Calculated properties

| Formula | System | Method | Remark | Result |
|---|---|---|---|---|
| 4-layer GaS with AbbA BccB CbbC AccA stacking | bottom-up stacking notation, uppercase anions | r2SCAN+rVV10 | not checked against measurements | interlayer binding energy per unit area per interface 15.58 meV/Å^2; electrostatic potential step Δφ across the slab (vacuum above minus below) 0.0 mV; out-of-plane polarization P_2D (positive upward) 0.000 pC/m |
| monolayer GaS on a polar monolayer of α-In2Se3-type Ga2Te3 | 2×2 on √3×√3 cells, rotated by 30°, the polar layer strained to fit, the polar layer's dipole away from GaS, which lies on its sixfold side | r2SCAN+rVV10 | not checked against measurements | E$_b$ 12.69 meV/Å^2; interlayer distance between facing atomic planes 3.630 angstrom; electrostatic potential difference (top vacuum minus bottom vacuum) -0.809 V; areal density of electrons transferred from the polar layer to GaS -0.73 ×10¹² cm⁻² |
| bilayer of GaSe-type GaInS2 (S-In-Ga-S from the bottom) on SnSe2 sliding from AbC AccA to AbC BaaB stacking | site letters run upward, cations lowercase and anions uppercase, layers constrained to equal in-plane lattice constants | r2SCAN+rVV10 | not checked against measurements | interlayer binding energy (in AbC AccA stacking) 15.45 meV/Å²; sliding energy barrier per cell from AbC AccA stacking 16.91 meV per unit cell; sliding energy barrier per unit area out of AbC AccA stacking 1.382 meV/Å^2; sliding barrier out of AbC BaaB stacking 11.12 meV per unit cell |
| bilayer of α-In2Se3-type Ga2S3 (fourfold side up) on α-In2Se3-type Ga2S3 (fourfold side down) sliding from AbBcA BcAaB to AbBcA CaBbC stacking | bottom-up stacking notation, uppercase anions | rev-vdW-DF2 | not checked against measurements; this method probably binds layers somewhat too strongly | interlayer binding energy (in AbBcA BcAaB stacking) 17.37 meV/Å² |
| a 3-layer stack of α-In2Se3-type In2S3 (fourfold side down) in AbBcA BaAcB AbBcA stacking | sites lettered from the bottom, anions in capitals | LDA | not checked against measurements; rough, as the gap is nearly or fully closed; the LDA lacks long-range dispersion | interlayer binding energy per unit area per interface 11.31 meV/Å^2 |
| PtSSe/SnS$_2$ heterobilayer (PtSSe on top, ordered Se-Pt-S from the bottom) under interlayer sliding from AbC AcB to AbC BaC stacking | site letters run upward, cations lowercase and anions uppercase, layers constrained to equal in-plane lattice constants | optB86b-vdW | not checked against measurements; sensitive to the choice of valence shells | interlayer binding energy in AbC AcB stacking 20.97 meV/Å^2; sliding barrier per cell (AbC AcB start) 23.22 meV per unit cell; sliding barrier per unit area out of AbC AcB stacking 2.017 meV/Å^2; sliding barrier per cell (AbC BaC start) 10.54 meV per unit cell; maximum restoring shear stress for interlayer sliding away from AbC AcB stacking 417 MPa |
| stack of α-In2Se3-type Ga2Se3 (fourfold side up), α-In2Se3-type Ga2Se3 (fourfold side down) and α-In2Se3-type Ga2Se3 (fourfold side up) (bottom to top) in AcBbA BcCaB CbAaC stacking | bottom-up stacking notation, uppercase anions | rev-vdW-DF2 | not checked against measurements; sensitive to the choice of valence shells | interlayer binding energy per unit area per interface 16.70 meV/Å^2 |
| 6L-MoSe$_2$ in the AbA-BcB-AbA-BcB-AbA-BcB configuration | bottom-up stacking notation, uppercase anions | optB86b-vdW | not checked against measurements; sensitive to the choice of valence shells | interlayer binding energy per unit area per interface 24.97 meV/Å^2 |